Calculated properties

* MgV(CO3)2 [R-3]: r2SCAN+U hole effective mass in the ab plane 36 mₑ
* K2PdBi2 [#63]: HSE06 theoretical bandgap energy 0.68 eV
* cerium monosilicide [#62]: r²SCAN mean net atomic charge of Ce from Bader analysis 1.19 e, mean net atomic charge of Si from Bader analysis -1.19 e
* FeZnGe [#47]: r²SCAN resistivity × MFP, worst axis 80.3 ×10⁻¹⁶ Ω m²
* BaAgNbS4 [#11]: r2SCAN+rVV10 Nb-site Vzz -5.78 ×10²¹ V/m², EFG asymmetry (Nb) 0.17, Nb quadrupolar coupling constant CQ (absolute value) 44.7 MHz, highest ν_NQR(Nb) 7.44 MHz
* NaNi2S3 [P-3m1]: r2SCAN + SOC valence-band spin splitting 0.00 meV, valence-band spin-splitting constant 0.00 eV Å, energy separation of the spin-split conduction bands 0.00 meV, conduction band spin splitting parameter αc 0.00 eV Å
* Sr3Pt4In4 [#71]: r²SCAN reflectance (λ = 450 nm) 42 %, reflectance (λ = 550 nm) 52 %, reflectance (λ = 633 nm) 57 %, reflectance (λ = 650 nm) 58 %
* BaAu2BiP [#11]: r2SCAN+rVV10 theoretical Eg (with SOC) 0.00 eV
* ScMgPdPt [#216]: r²SCAN theoretical bandgap energy 0.00 eV
* Ce3O3S2 [#62]: r²SCAN shortest Ce–O bond length 2.19 Å, shortest Ce–S bond length 2.84 Å
* Cs4BaSn3Se9 [#146]: r2SCAN+rVV10 average volume per atom 36.1 Å³ per atom
* Ba2PtAg [#11]: r²SCAN DOS(EF) 0.56 per eV per atom
* MgPd2Al3 [P6/mmm]: r²SCAN energy width ΔE of the hyperbolic window 0.00 eV, mean imaginary part of the interband dielectric function from 800 to 2500 nm 51
* Mg7InBi6 [#146]: r2SCAN+rVV10 indium 5s density of states at the Fermi energy per eV per indium atom 0.024, indium 5p density of states at the Fermi energy per eV per indium atom 0.059, bismuth 6s density of states at the Fermi energy per eV per bismuth atom 0.004, bismuth 6p density of states at the Fermi energy per eV per bismuth atom 0.73
* Tl3La2HoSe6 [#12]: r2SCAN+rVV10 conduction-band density-of-states effective mass 1.5 mₑ, effective DOS Nc (T = 300 K) 4.6e+19 cm⁻³, energy separation to the next conduction band 0.23 eV, hole effective mass mp* 0.34 mₑ, valence-band density-of-states effective mass 0.35 mₑ, valence-band effective DOS at 300 K 5.2e+18 cm⁻³
* SrLaMg2 [#123]: r²SCAN spectral position of the reflectivity minimum 450 nm, reflectivity at the dip wavelength 49 %
* ScZrMo2C3 [Cm]: r²SCAN theoretical bandgap energy 0.00 eV
* Sc3MoC3 [#63]: r²SCAN stiffness coefficient c11 294 GPa, stiffness coefficient c12 125 GPa, stiffness coefficient c13 80.5 GPa, stiffness coefficient c22 169 GPa, stiffness coefficient c23 50.0 GPa, stiffness coefficient c33 286 GPa
* BaMg2Pt [#63]: r²SCAN theoretical Eg (with SOC) 0.00 eV
* Ca2TaMoO6 [#12]: r2SCAN+U stiffness coefficient c11 306 GPa, stiffness coefficient c12 86.5 GPa, stiffness coefficient c13 137 GPa, stiffness coefficient c22 281 GPa, stiffness coefficient c23 144 GPa, stiffness coefficient c33 285 GPa
* Ag2ZnBr2Cl2 [#31]: r2SCAN+rVV10 conduction-band effective mass along c 0.32 mₑ, electron effective mass along the b axis 0.33 mₑ, me* along a 0.38 mₑ
* Ti2NbCo3 [Imma]: r²SCAN average Bader volume per Ti atom 9.9 Å3, average Bader volume per Nb atom 14.8 Å3, average Bader volume per Co atom 16.0 Å3
* Sm3Si6N11 [#100]: r²SCAN (remark: 4f levels left out) theoretical volume deformation potential of the minimum direct band gap -2.26 eV, inverse volume compressibility 159 GPa
* CaNi2B2 [C2/c]: r²SCAN Drude plasma frequency 2.45 eV, rms band velocity at the Fermi level 3.70 ×10⁵ m/s, ρ·λ 32.2 ×10⁻¹⁶ Ω m², lowest free-carrier plasma energy 1.39 eV, largest principal plasma frequency 3.02 eV, resistivity × MFP along the best axis 21.8 ×10⁻¹⁶ Ω m²